Compound  Space group  Case  Method  Remark  Result
Cu3Au-type Ir₃Ti  -  Pd substitutional on Ir, 1 of 24 replaced  r²SCAN  -  length of lattice vector a 3.852 Å; average distance from the dopant site to its 12 nearest neighbors 2.737 Å; relative variation of the volume per atom 0.093 %
(100)-oriented AgCu₂Pt surface  #139  8.0 Å slab  HSE  doubtful: it includes the strain energy of another functional's geometry  surface energy 1.35 J m⁻²
AgCu₅Ni  #160  -  GGA-PBEsol  without LO-TO splitting  maximum zone-center phonon frequency (no LO-TO splitting) 269 cm⁻¹
Fe2HfF8  I-42m  (110) surface, 7.0 Å film  HSE  -  total magnetic moment per atom 0.73 μ_B/atom
(110)-oriented Cu₂O₃Si surface  #36  4.7 Å slab  HSE  -  computed Eg (direct) 3.070 eV
Al₂₈As₁₂In₇S₂Sb₂₁  #1  pair in the middle configuration  r²SCAN+SOC  doubtful: it includes the strain energy of another functional's geometry  pair interaction energy E_int (negative values indicate attraction) 0.079 eV
CdHg₂Se₂Te  #36  -  Stillinger-Weber (force field)  -  lowest optical-branch frequency at the BZ center (negative for an imaginary mode) 47.74 cm⁻¹
(110)-oriented AsCs₂F₆Rb surface  #225  13.3 Å slab  r²SCAN  -  ionization energy 5.26 eV
GeSi₂Sr₃Zn₃  #155  -  HSE  -  electronic DOS in a window of about ±0.4 eV centered on the Fermi energy 0.243 states/eV per atom; G_VRH 38.00 GPa; aggregate Young's modulus Y (VRH) 91.10 GPa; maximum phonon frequency at Γ (simulation cell) 307.9 cm⁻¹; mixing enthalpy with respect to P6̄m2 SrZnSi and P6̄m2 SrZnGe -0.105 meV atom⁻¹; Poisson's ratio νH in the Hill approximation 0.199
Ta2VO6  P-31m  (11-20) surface, 10.3 Å film  LDA+U  -  computed E_gap 0.64 eV
(101)-oriented Hg₂SiTe₄ surface  #121  5.6 Å slab  HSE  -  computed E_gap 2.23 eV
(110)-oriented MnP-type PdSn surface  -  8.3 Å slab  GGA-PBEsol  -  WF 4.41 eV
CaRhNiSi2  I-4m2  -  GGA-PBEsol  without LO-TO splitting  maximum zone-center phonon frequency (no LO-TO splitting) 394 cm⁻¹
MgSSe₂Zn₂  #8  As substitutional on Se (site 3 of 4), 1 of 8 replaced  r²SCAN+D4  doubtful: the moment doesn't fit the electron count, so bands are partly filled on this k-mesh  computed maximum bandgap in the neighbourhood of the Fermi energy 1.859 eV; computed energy separation between the highest filled and lowest empty states 0.000 eV
Pd₂SbTi  #123  -  GGA-PBEsol  -  electronic DOS in a window of about ±0.4 eV centered on the Fermi energy 0.723 states/eV per atom
Bi₃In₂Sb  #187  -  r²SCAN  doubtful: the cell and its end members may not have kept one structure  mixing enthalpy with respect to P6/mmm InBi₂ and P6/mmm InSb₂ 1.281 meV atom⁻¹
Cl₆RbRu  #166  O substitutional on Cl, 1 of 24 replaced  GGA-PBEsol  -  net magnetic moment of the simulation cell (spin only) 3 μ_B; largest local magnetic moment (spin contribution) 1.617 μ_B
(101̄0)-oriented Bi₂GaHf₆ surface  #189  6.6 Å slab  r²SCAN+SOC  -  electronic DOS in a window of about ±0.2 eV centered on the Fermi energy 0.979 states/eV per atom
Al₂Pt  -  slab model of the (311) surface, film thickness ~7 Å  SOGGA  -  WF 4.48 eV
AgFeY₃  -  slab model of the (010) surface, around 8 Å in thickness, indices relative to the ordered structure's axes, outermost Ag exchanged for Zn  HSE  -  electronic DOS in a window of about ±0.2 eV centered on the Fermi energy 0.750 states/eV per atom
CaSe₂Zn  #65  -  r²SCAN  -  volume per atom 30.2 Å³/atom
HfN₆Nb₃Ta₂  #187  neutral Hf-on-Ta antisite, 48-atom supercell  r²SCAN  -  average outward displacement of the defect's nearest neighbors 0.035 Å; maximum host-atom displacement 0.039 Å
Al₆C₃N₂  #166  Sn substitutional on Al (next to 1 C and 3 N), 1 of 24 replaced  HSEsol  -  computed maximum bandgap in the neighbourhood of the Fermi energy 0.687 eV; computed energy separation between the highest filled and lowest empty states 0.000 eV
AuBiO₂  -  slab model of the (001) surface, slab thickness of about 12 Å, surface indexed in the ordered cell  r²SCAN  -  electron affinity χ 3.20 eV